Computed values

GGA-PBEsol run on ordered Sn0.25Ge0.75 (11-20) surface [P3m1], H-passivated thin film, t = 8.3 Å finished: EA = 3.52 eV
WC run on hexagonal zinc monoselenide (10-10) surface, thickness t = 10.3 Å finished: EA = 3.97 eV [measured: ZnSe (F-43m): electron affinity = 4.09 eV (300 K)]